low-density non-crystalline InGaZnO4 (mass density 5.53 g/cm³), O atom (bonded to 2 In and 1 Zn; 3.87 Å from the defect) at an O vacancy (charge +2; the missing O was bonded to 2 In and 1 Zn; nearest metals Zn at 2.8 Å, In at 2.9 Å, Zn at 3.2 Å, In at 3.3 Å and Ga at 3.6 Å)
functional: r2SCAN
remark: not checked against measurements; a learned potential made the glass; without the cell's charged background, about 0.2 eV higher per unit of positive charge; with the core hole its sign may differ
initial-state O 1s core-level binding energy shift relative to the O average in the defect-free film: -0.05 eV
initial-state O 1s core-level binding energy shift relative to the same atom in the defect-free structure: 0.01 eV

non-crystalline In–Ga–Zn oxide with [In]:[Ga]:[Zn] = 10:1:1, O atom (bonded to 3 In; 3.56 Å from the defect) at an O vacancy holding one H (charge +1; as H on metal; the missing O was bonded to 2 In and 1 Ga; nearest metals Ga at 2.0 Å, In at 2.4 Å, In at 2.7 Å, In at 3.1 Å and In at 3.3 Å)
functional: r2SCAN
remark: not checked against measurements; a learned potential made the glass; without the cell's charged background, about 0.2 eV higher per unit of positive charge; with the core hole its sign may differ
initial-state O 1s core-level binding energy shift relative to the O average in the defect-free film: 0.25 eV
initial-state O 1s core-level binding energy shift relative to the same atom in the defect-free structure: 0.16 eV

amorphous In-Ga-Zn oxide (In:Ga:Zn = 3:1:1), O atom (bonded to 4 In; 3.40 Å from the defect) at interstitial H (charge +1; as a hydroxyl; nearest metals In at 2.5 Å, In at 2.8 Å, In at 2.9 Å, In at 3.1 Å and In at 3.1 Å)
functional: r2SCAN
remark: not checked against measurements; a learned potential made the glass; without the cell's charged background, about 0.2 eV higher per unit of positive charge; with the core hole its sign may differ
initial-state O 1s core-level binding energy shift relative to the O average in the defect-free film: -0.23 eV
initial-state O 1s core-level binding energy shift relative to the same atom in the defect-free structure: 0.04 eV

amorphous In-Ga-Zn oxide (In:Ga:Zn = 2:1:1), O atom (bonded to 3 In and 1 Ga; to 2 In and 1 Ga without the defect; 2.70 Å from the defect) at an O vacancy (charge 0; the missing O was bonded to 3 In and 1 Ga; nearest metals In at 1.5 Å, In at 1.9 Å, Ga at 2.4 Å, In at 2.8 Å and Zn at 3.2 Å)
functional: r2SCAN
remark: not checked against measurements; a learned potential made the glass; includes a lasting rearrangement of the glass; with the core hole its sign may differ
initial-state O 1s core-level binding energy shift relative to the O average in the defect-free film: 0.00 eV
initial-state O 1s core-level binding energy shift relative to the same atom in the defect-free structure: 0.30 eV

amorphous GaZnO_x (Ga/Zn = 1/1), O atom (bonded to 1 Ga and 3 Zn; 3.15 Å from the defect) at an O vacancy (charge +2; the missing O was bonded to 1 Ga and 3 Zn; nearest metals Zn at 2.0 Å, Zn at 2.3 Å, Zn at 2.5 Å, Ga at 3.2 Å and Ga at 3.2 Å)
functional: r2SCAN
remark: not checked against measurements; a learned potential made the glass; includes a lasting rearrangement of the glass; without the cell's charged background, about 0.2 eV higher per unit of positive charge; with the core hole its sign may differ
initial-state O 1s core-level binding energy shift relative to the O average in the defect-free film: 0.56 eV
initial-state O 1s core-level binding energy shift relative to the same atom in the defect-free structure: 0.48 eV

non-crystalline In–Ga–Zn oxide with [In]:[Ga]:[Zn] = 2:2:1, O atom (bonded to 3 Ga; 3.39 Å from the defect) at interstitial H (charge -1; as a hydroxyl; nearest metals Ga at 2.4 Å, In at 2.6 Å, In at 2.7 Å, In at 3.2 Å and In at 3.2 Å)
functional: r2SCAN
remark: not checked against measurements; a learned potential made the glass; metals trap two of the electrons, and in HSE06 such forms are almost never as stable as charge +1; includes a lasting rearrangement of the glass; without the cell's charged background, about 0.2 eV higher per unit of positive charge; with the core hole its sign may differ
initial-state O 1s core-level binding energy shift relative to the O average in the defect-free film: 0.63 eV
initial-state O 1s core-level binding energy shift relative to the same atom in the defect-free structure: 0.03 eV

amorphous GaZnO_x (Ga/Zn = 5/1), O atom (bonded to 3 Ga; 3.75 Å from the defect) at an O vacancy (charge +2; the missing O was bonded to 2 Ga and 1 Zn; nearest metals Ga at 2.0 Å, Zn at 2.4 Å, Ga at 2.9 Å, Ga at 3.0 Å and Ga at 3.1 Å)
functional: r2SCAN
remark: not checked against measurements; a learned potential made the glass; includes a lasting rearrangement of the glass; without the cell's charged background, about 0.2 eV higher per unit of positive charge; with the core hole its sign may differ
initial-state O 1s core-level binding energy shift relative to the O average in the defect-free film: 0.73 eV
initial-state O 1s core-level binding energy shift relative to the same atom in the defect-free structure: 0.05 eV

non-crystalline In–Ga–Zn oxide with [In]:[Ga]:[Zn] = 5:1:3, O atom (bonded to 2 In, 1 Ga and 1 Zn; 3.99 Å from the defect) at an O vacancy holding one H (charge +1; as H on metal; the missing O was bonded to 3 In and 1 Zn; nearest metals Zn at 1.8 Å, In at 2.2 Å, In at 2.3 Å, In at 2.5 Å and In at 3.6 Å)
functional: r2SCAN
remark: not checked against measurements; a learned potential made the glass; without the cell's charged background, about 0.2 eV higher per unit of positive charge; with the core hole its sign may differ
initial-state O 1s core-level binding energy shift relative to the O average in the defect-free film: -0.10 eV
initial-state O 1s core-level binding energy shift relative to the same atom in the defect-free structure: 0.03 eV

amorphous In2O3, O atom (bonded to 4 In; 3.12 Å from the defect) at interstitial H (charge -1; as a hydroxyl; nearest metals In at 2.6 Å, In at 2.7 Å, In at 2.8 Å, In at 2.9 Å and In at 2.9 Å)
functional: r2SCAN
remark: not checked against measurements; a learned potential made the glass; it may ionize in a larger cell; metals trap two of the electrons, and in HSE06 such forms are almost never as stable as charge +1; includes a lasting rearrangement of the glass; without the cell's charged background, about 0.2 eV higher per unit of positive charge; with the core hole its sign may differ
initial-state O 1s core-level binding energy shift relative to the O average in the defect-free film: 0.09 eV
initial-state O 1s core-level binding energy shift relative to the same atom in the defect-free structure: -0.12 eV

non-crystalline In–Ga–Zn oxide with [In]:[Ga]:[Zn] = 4:2:3, O atom (bonded to 2 In and 2 Zn; 2.72 Å from the defect) at an O vacancy holding two H (charge +2; as one H on metal and a hydroxyl; the missing O was bonded to 3 In and 1 Zn; nearest metals In at 2.0 Å, Zn at 2.1 Å, In at 2.3 Å, In at 2.7 Å and Ga at 3.1 Å)
functional: r2SCAN
remark: not checked against measurements; a learned potential made the glass; without the cell's charged background, about 0.2 eV higher per unit of positive charge; with the core hole its sign may differ
initial-state O 1s core-level binding energy shift relative to the O average in the defect-free film: 0.28 eV
initial-state O 1s core-level binding energy shift relative to the same atom in the defect-free structure: -0.08 eV

amorphous InGaO_x (In/Ga = 1/1), O atom (bonded to 4 In; 3.03 Å from the defect) at an O vacancy (charge 0; the missing O was bonded to 3 In and 1 Ga; nearest metals Ga at 1.8 Å, In at 1.8 Å, In at 2.2 Å, In at 2.5 Å and Ga at 3.3 Å)
functional: r2SCAN
remark: not checked against measurements; a learned potential made the glass; with the core hole its sign may differ
initial-state O 1s core-level binding energy shift relative to the O average in the defect-free film: 0.36 eV
initial-state O 1s core-level binding energy shift relative to the same atom in the defect-free structure: 0.19 eV

non-crystalline In–Ga–Zn oxide with [In]:[Ga]:[Zn] = 1:2:1, O atom (bonded to 2 In and 1 Zn; 3.04 Å from the defect) at an O vacancy (charge 0; the missing O was bonded to 1 Ga and 3 Zn; nearest metals Zn at 1.5 Å, Zn at 1.6 Å, Zn at 1.6 Å, Ga at 2.7 Å and In at 3.5 Å)
functional: r2SCAN
remark: not checked against measurements; a learned potential made the glass; with the core hole its sign may differ
initial-state O 1s core-level binding energy shift relative to the O average in the defect-free film: -0.12 eV
initial-state O 1s core-level binding energy shift relative to the same atom in the defect-free structure: -0.08 eV

amorphous Ga-Zn oxide (Ga:Zn = 1:2), O atom (of a hydroxyl; neighbours Ga at 1.97 Å (which has 4 O), Zn at 1.98 Å (4 O); H at 0.979 Å; 0.98 Å from the defect) at interstitial H (charge +1; as a hydroxyl; nearest metals Zn at 2.3 Å, Ga at 2.4 Å, Ga at 2.8 Å, Zn at 3.0 Å and Zn at 3.1 Å)
functional: r2SCAN
remark: not checked against measurements; a learned potential made the glass; includes a lasting rearrangement of the glass; without the cell's charged background, about 0.2 eV higher per unit of positive charge; with the core hole its sign may differ
initial-state O 1s core-level binding energy shift relative to the O average in the defect-free film: 0.79 eV
initial-state O 1s core-level binding energy shift relative to the same atom in the defect-free structure: 1.47 eV